DFT results

PBE gives ScGeSbTe4 (I-4m2) an E_form of -0.40 eV/atom.

PET-MAD-S 1.6 (machine-learned potential) gives TaVN2 (P-6m2, No. 187) (P-6m2 configuration, 33% heteroatomic pairs) an E_form of -1.10 eV/atom.

PBE predicts that MnFeAs (P4/nmm, No. 129) has an E_form of -0.16 eV/atom.

SevenNet-l3i5+D3(BJ) (machine-learned potential) gives LaLiH2F2 (R3m, No. 160) an E_form of -2.03 eV/atom.

PBEsol predicts that RuFeCS (Pmn21, No. 31) has an E_form of 0.19 eV/atom.

LAK predicts that ordered Ge0.75Sn0.25 (P3m1, No. 156) has an E_form of 0.06 eV/atom.

PBEsol predicts that anticotunnite Na2S has an E_form of -1.05 eV/atom. Measurements on Na2S (Fm-3m) find a formation enthalpy of -364.8 kJ/mol (298 K).

vdW-DF-C09 predicts that Sr2MgWO6 (I4/m, No. 87) has an E_form of -3.12 eV/atom.

PBEsol gives BaPbTi2O6 (R3m, No. 160) an E_form of -2.80 eV/atom.

PBE+D3 predicts that In2NP (P3m1) (remark: doubtful: it includes the strain energy of another functional's geometry) has an E_form of 0.07 eV/atom.

WC predicts that LiAgB2H8 (P3m1, No. 156) (remark: doubtful: it includes the strain energy of another functional's geometry) has an E_form of -0.10 eV/atom.

revPBE predicts that CuPt-ordered InGaSb2 (R3m) (remark: doubtful: it includes the strain energy of another functional's geometry) has an E_form of -0.16 eV/atom.

PBE gives Ru3Ni (P-6m2, No. 187) an E_form of 0.06 eV/atom.

LDA gives In5Al3N4P4 (P3m1) (remark: doubtful: it includes the strain energy of another functional's geometry) an E_form of -0.27 eV/atom.

PBE gives Mg6GeZnSe8 (C2/m, No. 12) an E_form of -0.99 eV/atom.

PBEsol gives Mn6RuPtC2 (P4/mmm, No. 123) (remark: doubtful) an E_form of -0.06 eV/atom.